Calculated properties

Calculations on a germanium–phosphorus defect pair (Ge_Si–P_Si) in beta-silicon nitride (N↑ − N↓ equivalent to 1 μB at q = -2 and 0 μB at q = -3) with HISS + one-dimensional multiphonon theory with HSE06 coupling (remark: it has rearranged away from the named sites; one charge is never the lowest (negative U); the pair isn't bound at some charges; the repulsion is overstated; such values missed their lab check badly, and real capture can be far faster) yield a direct non-radiative multiphonon capture cross-section for electrons at 300 K, defect initially in charge state -2 of 1.3e-20 cm².